RPBE predicts that S substituting for Si at the (114)[1-10] symmetric tilt grain boundary in C11b MoSi2 (one solute atom per 0.81 nm²) (remark: not checked against measurements) has a solute segregation energy to the energetically preferred site from a substitutional site in bulk MoSi2 (negative if bound) of -1.15 eV.